Computed values

At the r2SCAN+rVV10 level, cubic RuS2 (100)/cubic CuBr (100) shows a work per unit area to separate the interface into two free surfaces of 0.973 J/m2, a closest atomic contact across the interface of 2.20 Å and an interfacial dipole energy of 0.427 eV.

According to r2SCAN+rVV10, R-3m RbLaO2(10-14) on Fm-3m LiCl(100) has a work per unit area to separate the interface into two free surfaces of 0.422 J/m2, a closest atomic contact across the interface of 1.79 Å and an interfacial dipole energy of -1.05 eV.

According to r2SCAN+rVV10, cubic ScPt3 (100)/tetragonal Pb2ZrTiO6 (110) [perovskite (100)] (remark: this method failed a lab check: work of separation) has a work per unit area to separate the interface into two free surfaces of 2.38 J/m2.

According to r2SCAN+rVV10, F-43m HoAuSn(110) on P42/mnm SnO2(100) has a work per unit area to separate the interface into two free surfaces of 2.12 J/m2, a closest atomic contact across the interface of 2.09 Å and an interfacial dipole energy of -1.71 eV.